Simulation summary

crystal; case; theory; remark; C_Q (e²qQ/h) of ¹¹⁵In [MHz]; EFG asymmetry parameter η
amorphous form of InGaZnO4; "In atom (neighbours O at 2.14, 2.16, 2.19, 2.20 and 2.20 Å; H at 1.92 Å; nearest metal In at 3.12 Å; 1.92 Å from the defect) at an O vacancy holding one H (charge -1; as H on metal; the missing O was bonded to 3 In and 1 Ga; nearest metals In at 2.1 Å, In at 2.3 Å, Ga at 2.4 Å, In at 2.6 Å and Ga at 3.7 Å)"; r2SCAN; "such values missed their lab check, which had only other elements; a learned potential made the glass; metals trap two of the electrons, and in HSE06 such forms are almost never as stable as charge +1"; 93; 0.67